Simulation summary

compound  space group  case  method  result
ZrTi2V6  C2/m  external pressure of 15 GPa  PBEsol  electronic density of states near the Fermi level (within about 0.2 eV) 1.490 states/eV per atom
In3GaTe3Se  Cm  +1.5% uniaxial deformation along [010]  LDA  electronic density of states near the Fermi level (within about 0.2 eV) 0.416 states/eV per atom
RuNi2Al3  P4/mmm  -  r2SCAN+SOC  electronic density of states near the Fermi level (within about 0.2 eV) 0.337 states/eV per atom
A15 V3Sn  Pm-3n  -1% biaxial strain in the (111) plane  HSE12s  electronic density of states near the Fermi level (within about 0.2 eV) 0.814 states/eV per atom; E_strained − E_unstrained 0.059 meV per atom; mean in-plane stress (negative in compression) -0.340 GPa
FeSi  P6/mmm  -  TM  electronic density of states near the Fermi level (within about 0.2 eV) 0.612 states/eV per atom; spin polarisation in the vicinity of the Fermi level -54.13 %; maximum spin magnetic moment on a single atom 1.274 Bohr magnetons
Sc3BiS2  Immm  -  r2SCAN  electronic density of states near the Fermi level (within about 0.2 eV) 0.499 states/eV per atom
Y2AuMg  Fm-3m  (111) in-plane biaxial strain of +2%  WC  electronic density of states near the Fermi level (within about 0.2 eV) 0.864 states/eV per atom; mean Fermi speed 3.343 10⁵ m/s
Sr2Ni6Sn  C2/m  [100] axis strained by +1%, remaining dimensions unchanged  MGGAC  electronic density of states near the Fermi level (within about 0.2 eV) 0.824 states/eV per atom